DFT results

We ran one-shot HSE06 on r2SCAN+rVV10 orbitals and geometries on a free-standing (101) slab of tetragonal (P42/nmc) ZrO₂ with 2 cation layers (indexed with a = 3.6 Å, b = 3.6 Å, c = 5.2 Å, no adsorbates) (remark: not checked against measurements) and found that its surface energy (mean of both faces) is 1.11 J/m2, its energy relative to the bulk monoclinic (P21/c) phase is 882.1 meV per cation and its energy of the crystal that it was cut from relative to the bulk monoclinic (P21/c) phase is 96.6 meV per cation.
When a free-standing (111) film of 5 cation layers cut from polar orthorhombic (Pca21) HfO2 (polar axis c, with 3 H2O taken up on each face and 1 × (H⁺ taken off on the positive face and H⁺ added on the negative face) per 45 Å² cell) is calculated with PBEsol on r2SCAN+rVV10 geometries (remark: not checked against measurements), the surface energy (mean of both faces, relative to the crystal and free H2O at 0 K) is -0.08 J/m2, the energy relative to the bulk monoclinic (P21/c) phase and free H2O at 0 K is 38.5 meV per cation, the energy of the crystal that it was cut from relative to the bulk monoclinic (P21/c) phase is 60.0 meV per cation and the energy change from the bare film (per cell, taking up H2O, negative if favorable) is -8.403 eV.
When a free-standing (001) slab of polar orthorhombic (Pca21) Hf₀.₅Zr₀.₅O₂ with 6 cation layers (polar axis c, Hf and Zr in alternate planes, at -3% biaxial strain, with 1 × (OH⁻ added on the positive face and H⁺ added on the negative face) per 25 Å² cell) is calculated with r2SCAN+rVV10 (remark: not checked against measurements), the surface energy (mean of both faces, relative to the equally strained crystal and free H2O at 0 K) is 1.49 J/m2, the energy relative to the bulk monoclinic (P21/c) phase without strain and free H2O at 0 K is 521.5 meV per cation and the energy of the equally strained crystal that it was cut from relative to the bulk monoclinic (P21/c) phase without strain is 136.7 meV per cation.